Simulation summary

1. (111)-oriented Y3ReC3 surface (space group Cmcm, No. 63): r2SCAN+rVV10 work function 3.17 eV
2. (001)-oriented SmZn12 surface (space group I4/mmm, No. 139): r²SCAN work function 4.09 eV
3. (010)-oriented Pd4Ge surface (space group P-1, No. 2): RPBE work function 4.72 eV
4. (410)-oriented MgCuAs surface (space group Pnma, No. 62): PBEsol work function 4.37 eV
5. (101)-oriented Ti3Ta2C4 surface (space group C2/m, No. 12): r²SCAN work function 4.25 eV
6. (21-30)-oriented OsSb surface (space group P63/mmc, No. 194): r²SCAN work function 4.90 eV
7. (102)-oriented tetragonal Cu3AsS4 surface: r²SCAN work function 5.54 eV
8. (321)-oriented Nb6RhAu surface (space group Pm-3, No. 200): r²SCAN work function 3.92 eV